Compound, Symmetry, Theory, Result, observed
orthorhombic CeRh₂Sn, "Amm2, #38", r²SCAN, interband ε2 (3 eV) 21; interband ε2 (5 eV) 8.9, -
orthorhombic Sc₆Rh₅Ga, "Immm, #71", r²SCAN, unscreened plasma energy of free electrons 3.70 eV; least unscreened plasma energy over polarisations 3.19 eV; lowest plasmon 11.55 eV; plasmonic quality −ε1/ε2 at 633 nm 0.59; sunlight absorbed by an opaque piece 39 %; daylight through a 10 nm film 50 %, -
Ni4Si, I4/m, r²SCAN, unscreened plasma energy of free electrons 4.56 eV; least unscreened plasma energy over polarisations 4.23 eV; lowest plasmon 19.31 eV; plasmonic quality −ε1/ε2 at 633 nm 0.57; sunlight absorbed by an opaque piece 34 %; daylight through a 10 nm film 27 %, -
Y4GeTe2S, P2/m, r2SCAN+rVV10, energy of formation -1.71 eV/atom, -
orthorhombic RbTmHgTe₃, "Cmcm, #63", r2SCAN+rVV10, hole mass (along a) 0.17 m_e; hole mass (along c) 0.97 m_e; hole mass (along b) 2.2 m_e, -
monoclinic lithium hafnate, "C2/c, #15", r²SCAN, electron mass (at 30° from the normal to the ab plane) 0.50 m_e; electron mass (along b) 0.62 m_e; electron mass (at 30° from a) 2.2 m_e, -
monoclinic Na₂PbUBr₈, "P2/m, #10", r2SCAN+U shifted to the HSE06 gap, refractive index at long wavelengths 1.87; electronic permittivity 3.48; refractive index at 589 nm 1.93; birefringence at long wavelengths 0.101; birefringence at 589 nm 0.124; onset of direct absorption at 1 per μm 2.92 eV, -
orthorhombic Sr₂HgF₆, "Immm, #71", r²SCAN, elastic constant (C11) 122 GPa; elastic constant (C12) 56.6 GPa; elastic constant (C13) 67.5 GPa; elastic constant (C22) 135 GPa; elastic constant (C23) 58.2 GPa; elastic constant (C33) 124 GPa, -
C12H12I3N2Sb, P-1, r2SCAN+rVV10, field gradient Vzz (Sb) 18.2 ×10²¹ V/m²; field gradient's asymmetry (Sb) 0.34; quadrupole coupling size (Sb) 239 MHz; highest NQR line (Sb) 70.2 MHz, -
monoclinic IrBiSb, "P2₁/c, #14", r2SCAN shifted to the HSE06 gap, calculated onset above band gap 0.45 eV; onset of direct absorption at 10 per μm 1.02 eV; direct absorption at 589 nm 45 per μm; efficiency of an ideal solar cell 0.5 μm thick by direct absorption 1.8 %, -
tetragonal lead selenide, "I4/mmm, #139", r2SCAN shifted to the HSE06 gap with spin–orbit coupling, refractive index at 589 nm (across c) 5.33; refractive index at 589 nm (along c) 3.75, "PbSe (Fm-3m): refractive index 4.65 (at 1240 nm), refractive index 4.69 (extrapolated to infinite wavelength)"
Cs3K3MnBr8, R-3m, r2SCAN with spin–orbit coupling, magnetic anisotropy constant 0.0032 MJ/m³; magnetic anisotropy energy 0.012 meV per magnetic atom; spin magnetisation 0.09 T, -
Nb6NiIr, Pm-3, r²SCAN, states at Fermi level with spin-orbit coupling 0.73 per eV per atom; cohesive energy with spin-orbit coupling 6.42 eV/atom, -
orthorhombic YZr₂Zn₂, "Cmcm, #63", r²SCAN, mean Bader basin volume (Y) 16.9 Å³; mean Bader basin volume (Zr) 21.3 Å³; mean Bader basin volume (Zn) 22.4 Å³, -
rhombohedral RaPb₂(CO₃)₂F₂, "R3̄m, #166", r2SCAN+rVV10, electron density of states mass 4.1 m_e; effective density of conduction states at 300 K 2.1e+20 per cm³; distance to the next conduction band 0.63 eV; hole mass 1.3 m_e; hole density of states mass 12 m_e; effective density of valence states at 300 K 9.9e+20 per cm³, -
CsRb2Np3S8, R3m, r2SCAN+rVV10, magnetisation 0.075 T, -